First-principles data

bare Ru(0001) surface, reaction Ru(tmm)(CO)3 → Ru(tmm)(CO)2* + CO* (Ru(tmm)(CO)3 = tricarbonyl(trimethylenemethane)ruthenium) at a full inhibitor layer of butanethiol (bound by BuSH → C4H9S* + ½ H2; 5.7 per nm²), 10 Pa gas pressure, 1.57 nm² cell by transition-state theory on rev-vdW-DF2//r2SCAN+rVV10 (remark: not checked against measurements; from a constrained structure, not a true saddle; the final products' energy is unknown; the inhibitors move aside, over an unknown barrier; the top may be a constrained point on the way into the layer; with estimated vibrations) => log10 of the net rate per site in s⁻¹, ignoring competing reactions (150 °C) -53.9, log10 of the net rate per site in s⁻¹, ignoring competing reactions (250 °C) -43.9, log10 of the net rate per site in s⁻¹, ignoring competing reactions (350 °C) -37.0
Rh(CH3C(O)CHC(CH2)O)(acac) adsorbed on Rh(111) precovered with 2.5 I per nm², 1.57 nm² cell, acac: acetylacetonate by optB88-vdW//rev-vdW-DF2 (remark: the same calculation in rev-vdW-DF2 missed its lab check on clean surfaces) => formation energy (against Rh(s), CH4(g), H2O(g) and H2(g)) 8.75 eV, change in adsorption energy from the clean surface (positive if weaker) 0.17 eV
amorphous SiO2 surface bearing 4.1 OH groups per nm², reaction C5H15N2OSi* + H* → C5H16N2OSi at a full inhibitor layer of tris(dimethylamino)(methyl)silane (bound by SiMe(NMe2)3 + H* → SiC5H15N2* + C2H7N; 1.4 per nm²), surface cell area 1.45 nm² by transition-state theory on optB88-vdW//r2SCAN+rVV10 (remark: r2SCAN+rVV10 missed its lab check on layers' densities and losses; no saddle was found; one patch of a glass that a learned potential made; the slab has a lower form; with estimated vibrations) => log10 of the net rate per site in s⁻¹, ignoring competing reactions (150 °C) -40.8, log10 of the net rate per site in s⁻¹, ignoring competing reactions (250 °C) -29.2, log10 of the net rate per site in s⁻¹, ignoring competing reactions (350 °C) -21.3, log10 of the net rate per site in s⁻¹, ignoring competing reactions (450 °C) -15.7
amorphous HfO2 surface bearing 6.7 OH groups per nm², reaction O-H* + HfCp(NMe2)3 → O-Hf(NMe2)3* + CpH (HfCp(NMe2)3 = (cyclopentadienyl)tris(dimethylamido)hafnium), surface cell area 1.19 nm² by ωB97M-V//r2SCAN+rVV10 (remark: r2SCAN+rVV10 missed its lab check on barriers; a higher saddle may lie on the way; crowded by its periodic images; one patch of a glass that a learned potential made; other bonds change too) => transition-state energy (relative to the separated reactants) -0.35 eV